Calculated properties

## LuBiAl2O6 (space group P4/mmm)
DFT-LDA results
electron effective mass: 0.33 electron masses

## α-In₂CdSe₄, +1% (001) biaxial strain, out-of-plane dimension fixed
mBJ results
electron effective mass: 0.21 electron masses
experiment: unstrained In2CdSe4 (α, P-42m): electron mass 0.15 m_e (300 K, thermoelectric power)